Simulation summary

| formula | space group | system | theory | density of states within about 0.4 eV of the Fermi energy [states/eV per atom] |
|---|---|---|---|---|
| rhombohedral WTi$_4$C$_5$ | R$\bar{3}$m | S incorporated on the C sublattice (site 2 of 3), 5% S | PBEsol | 0.293 |